DFT results

In$_3$Te$_2$S (P-3m1) was studied in LDA, where its electronic DOS in a window of about ±0.2 eV centered on the Fermi energy equals 0.460 states/eV per atom. Within PW91, Lu$_2$Sc$_2$Si$_3$ (P-6m2) (pressure: 4 GPa) is found to have an electronic DOS in a window of about ±0.2 eV centered on the Fermi energy of 0.692 states/eV per atom. Within PBE, MnP-type FeAs (Pnma) ((100) biaxial strain, ε$_∥$ = +1.5%, ε$_⊥$ = 0) (remark: doubtful) is found to have an electronic DOS in a window of about ±0.2 eV centered on the Fermi energy of 0.229 states/eV per atom. Within SCAN, HgSb$_3$ (Pm-3m) (cell parameters taken from HgBi$_3$) is found to have an electronic DOS in a window of about ±0.2 eV centered on the Fermi energy of 0.773 states/eV per atom. NbAlN2 (P-3m1) (-2.4% biaxial strain in the (0001) plane) was studied in PBE, where its electronic DOS in a window of about ±0.2 eV centered on the Fermi energy equals 0.230 states/eV per atom, its E$_{strained}$ − E$_{unstrained}$ equals 23.11 meV per atom and its average in-plane stress (tensile positive) equals -16.58 GPa. Within r2SCAN+rVV10, TaWCo$_4$ (F-43m) (in the ferromagnetic phase) is found to have an electronic DOS in a window of about ±0.2 eV centered on the Fermi energy of 0.903 states/eV per atom, a spin polarization ratio near the Fermi energy of 2.67 % and a highest spin magnetic moment among all atomic sites of 1.642 μB. NbMoPt$_6$ (P-6m2) (cell parameters taken from NbMoCo$_6$) was studied in WC, where its electronic DOS in a window of about ±0.2 eV centered on the Fermi energy equals 0.685 states/eV per atom. La$_2$Au$_2$SnAs (P-6m2) ((0001) plane strained biaxially by -3%) was studied in PBEsol, where its electronic DOS in a window of about ±0.2 eV centered on the Fermi energy equals 0.949 states/eV per atom. Within PBE+D3(BJ)+SOC, Mg$_2$Bi (P-6m2) is found to have an electronic DOS in a window of about ±0.2 eV centered on the Fermi energy of 0.557 states/eV per atom and an average band velocity magnitude at E$_F$ of 7.778 10⁵ m/s. Within PBE, Mn2FeNi5 (Pmmm) is found to have an electronic DOS in a window of about ±0.2 eV centered on the Fermi energy of 0.994 states/eV per atom, a spin polarization ratio near the Fermi energy of 21.36 % and a highest spin magnetic moment among all atomic sites of 2.841 μB. Within PBEsol, TaWCo$_6$ (P-6m2) ((11-20) biaxial strain, ε$_∥$ = +1.5%, ε$_⊥$ = 0) is found to have an electronic DOS in a window of about ±0.2 eV centered on the Fermi energy of 0.992 states/eV per atom, an E$_{strained}$ − E$_{unstrained}$ of 10.82 meV per atom and an average in-plane stress (tensile positive) of 9.707 GPa. Within LDA, CrMoC$_2$ (R-3m) ((0001) plane strained biaxially by +2%) is found to have an electronic DOS in a window of about ±0.2 eV centered on the Fermi energy of 0.625 states/eV per atom, an average band velocity magnitude at E$_F$ of 3.379 10⁵ m/s, a spin polarization ratio near the Fermi energy of 24.32 % and a highest spin magnetic moment among all atomic sites of 1.552 μB. InAlAsN (Pmm2) ((001) plane strained biaxially by +0.75%) was studied in PBE+D3 (remark: doubtful: the k-mesh, or the interpolation on it, may be too coarse), where its electronic DOS in a window of about ±0.2 eV centered on the Fermi energy equals 0.272 states/eV per atom. Within WC, TaGe (F-43m) is found to have an electronic DOS in a window of about ±0.2 eV centered on the Fermi energy of 0.855 states/eV per atom and an average band velocity magnitude at E$_F$ of 3.672 10⁵ m/s. Within PBEsol, Cu$_5$NiSn$_2$ (Amm2) is found to have an electronic DOS in a window of about ±0.2 eV centered on the Fermi energy of 0.395 states/eV per atom. fcc Ti was studied in LDA, where its electronic DOS in a window of about ±0.2 eV centered on the Fermi energy equals 1.588 states/eV per atom, its average band velocity magnitude at E$_F$ equals 3.771 10⁵ m/s and its energy difference ΔE with respect to the P6/mmm phase equals 75.50 meV per atom.